Mg<sub>4</sub>CuGa (space group #97)
functional: PET-OMAD-S (machine-learned potential)
bulk modulus K: 52 GPa

Zr<sub>5</sub>Pt<sub>4</sub>Au (space group #123)
functional: r2SCAN+rVV10
ΔH<sub>f</sub>: -0.88 eV per atom

MoS2 (space group P63mc)
functional: LDA (VWN)
N(E) within ~0.2 eV of E<sub>F</sub>: 0.406 states/eV per atom

K<sub>3</sub>TaSe<sub>3</sub>Te (space group #36)
functional: r2SCAN
reciprocal of the direction-averaged inverse hole effective mass: 1.020 m_e

La<sub>9</sub>Ru<sub>2</sub>Sn<sub>3</sub> (space group #164)
functional: PET-OMat-S (machine-learned potential)
Voigt–Reuss–Hill shear modulus: 20.13 GPa
VRH Young's modulus: 51.28 GPa
elastic constant C<sub>11</sub>: 63.59 GPa
elastic constant C<sub>12</sub>: 25.67 GPa
elastic constant C<sub>13</sub>: 23.56 GPa
elastic constant C<sub>33</sub>: 67.31 GPa

CsRbCaFeH6 (space group P3m1)
functional: LMBJ
CBM effective mass: 0.77 m_e

SrOsF<sub>6</sub> (space group #166)
functional: LDA
magnetization M: 0.25 μB/atom

MgHg<sub>5</sub>SeTe<sub>5</sub> (space group #156), -2.25% [1-100] uniaxial strain, lateral dimensions fixed
functional: PBEsol
strain-induced change in total energy: 3.400 meV per atom
uniaxial stress σ (positive in tension): -1.492 GPa

C<sub>5</sub>H<sub>5</sub>FBrN (space group #11)
functional: r2SCAN+D4
static dielectric constant: 4.8

Cu3Pb (space group R-3m)
functional: EAM (force field)
softest optical mode frequency at q = 0 (negative if unstable): 34.28 cm⁻¹

Ce<sub>2</sub>CuRh<sub>5</sub>B<sub>2</sub> (space group #139)
functional: r2SCAN
remark: doubtful: it includes the strain energy of another functional's geometry
ΔH<sub>f</sub>: -0.62 eV per atom

Rb<sub>2</sub>AgYF<sub>6</sub> (space group #225), lattice fixed to that of Rb<sub>2</sub>KYF<sub>6</sub>
functional: HSE06+BSE
ground-state direct-exciton binding energy: 2.893 eV

SrRh6Sn3P (space group P-6m2)
functional: r2SCAN-L
N(E) within ~0.4 eV of E<sub>F</sub>: 0.455 states/eV per atom

CaAgAs<sub>2</sub> (space group #129)
functional: PET-MAD-S 1.6 (machine-learned potential)
remark: doubtful: it relaxed to a cell whose proportions differ from the given one's by over 8%
softest optical mode frequency at q = 0 (negative if unstable): -220.6 cm⁻¹

CdHg3S2Te2 (space group R3m)
functional: MS2
computed electronic band gap: 0.00 eV

Bi<sub>2</sub>YS<sub>4</sub>Cl (space group #12), lattice fixed to that of Bi<sub>2</sub>InS<sub>4</sub>Cl
functional: vdW-DF3-opt1
reciprocal of the direction-averaged inverse hole effective mass: 0.672 m_e